Calculated properties

RPBE gives the (112̄0) face of Mg1 Se2 Zn1 (R3m) a ΔE_H (RPBE) of 1.69 eV, a DFT-RPBE H₂O adsorption energy of -0.87 eV and a RPBE-calculated ΔE_ads(H) − ΔE_ads(H₂O) of 2.56 eV. a learned potential, on slabs that it relaxed and DFT didn't gives Ni2 Te3 V1 (P6₃/mmc) an area-weighted surface energy of the Wulff shape (MLIP-relaxed slabs, no DFT relaxation) of 0.543 J/m^2, a relative area of the predominant {hkl} family on the equilibrium crystal shape (ECS), from MLIP-optimized slabs without DFT reoptimization of 90 %, a flatness of the Wulff polyhedron based on surface slabs relaxed only with a machine-learned force field of 1, a Wulff shape elongation (MLIP-relaxed slabs, no DFT relaxation) of 1.04 and a Wulff particle sphericity Ψ (surface slabs relaxed by a machine-learning force field, not DFT) of 0.92. HSE06 gives Al31 Ba16 Ga1 O64 (P1) a computed VBM–CBM gap of 5.75 eV. When Ca1 H1 O4 P1 (P-1) is measured, the formation enthalpy is -1818.8 kJ/mol, or -2.6929 eV/atom (298 K). r²SCAN predicts that Ca1 H1 O4 P1 (P1) has a ΔHf of -2.59 eV atom⁻¹. GGA-PBEsol predicts that Be1 Hf6 Sb2 (P6̄2m) has a shear modulus of elasticity of 79 GPa and an elastic modulus (E) of 196 GPa. r²SCAN predicts that Au1 P16 Pt16 Y15 (Fmm2) (without spin polarization) has a mean atomic volume of 18.9 A^3/atom. r²SCAN gives CeRu2OsB2 (Cmmm) a mass per unit volume of 11.58 g cm⁻³, an energy relative to competing phases of 11 meV per atom, an atomization energy per atom of 6.68 eV atom⁻¹ and a density of states at the Fermi level of 0.66 per eV per atom. r²SCAN gives ScGeSe (P4/nmm) a mass per unit volume of 5.55 g cm⁻³, an energy relative to competing phases of 135 meV per atom, an atomization energy per atom of 4.65 eV atom⁻¹ and a density of states at the Fermi level of 0.32 per eV per atom. r2SCAN+rVV10 predicts that Cd1 Mg2 Se2 Te1 (Imm2) has a computed min. direct gap of 2.06 eV. r²SCAN predicts that the (100) surface of HfSeI (P42/mmc) has an Ead of H using r²SCAN of -0.09 eV. r²SCAN predicts that Cu1 S1 Ti3 (Cmcm) (remark: the magnetic order is undecided) has a maximum atomic magnetic moment μ_max of 0.31 Bohr magnetons, a magnetization of 0.00 T, a magnitude of the spin polarization at the Fermi level of 0.00 % and an energy of the lowest non-ferromagnetic order relative to the ferromagnetic state of 0.0 meV per magnetic atom. r²SCAN gives IrGe4 (P3121) a shear modulus of elasticity of 69 GPa and an elastic modulus (E) of 175 GPa.